1. CdZn5S3Se3 [P3m1]: r2SCAN formation energy -0.86 eV per atom
2. Si2SnC [P31m]: PW91 (remark: doubtful: it includes the strain energy of another functional's geometry) formation energy 0.35 eV per atom
3. HfNb5N6 [P-6m2]: PBE formation energy -1.22 eV per atom
4. ordered Sn0.5Ge0.5Sb2Te4 [C2/m]: rev-vdW-DF2 formation energy -0.15 eV per atom
5. BiVSe4 [P2/m]: PBE+D3(BJ) (remark: doubtful: the cell's symmetry or starting geometry may have kept it from a lower structure) formation energy -0.37 eV per atom
6. ordered Mg0.2Hg0.2Zn0.6S [R3m]: PET-OMAD-S (machine-learned potential) formation energy -0.79 eV per atom
7. Ti3Ta2Nb3C4 [P3m1]: optB88-vdW (remark: doubtful: it includes the strain energy of another functional's geometry) formation energy -0.63 eV per atom
8. ordered Mg0.8Zn0.1Cd0.1O [P2/m]: MACE-MPA-0 (machine-learned potential) formation energy -2.50 eV per atom
9. MgZn5O6 [Cm]: SevenNet-0 (machine-learned potential) formation energy -1.67 eV per atom
10. Zn6Te3S2Se [P-4m2]: PBEsol formation energy -0.54 eV per atom
11. CrSn2 [P6422]: LDA (remark: doubtful: it includes the strain energy of another functional's geometry) formation energy 0.43 eV per atom
12. ordered GeTe0.25Se0.75, nanosheet: LDA formation energy -0.05 eV per atom
13. SnSi5C6 [Pm]: PET-MAD-S 1.6 (machine-learned potential) formation energy -0.08 eV per atom
14. GaNbS2Se2 [Pm], nanosheet, thickness 1 layer: LDA (remark: doubtful: it includes the strain energy of another functional's geometry) formation energy -0.62 eV per atom
15. Zn2PBr [R3m], nanosheet, thickness 1 layer: PBE+D3(BJ) formation energy -0.35 eV per atom
16. Cr2SbTe [P-6m2]: LDA (remark: doubtful: it includes the strain energy of another functional's geometry) formation energy 0.15 eV per atom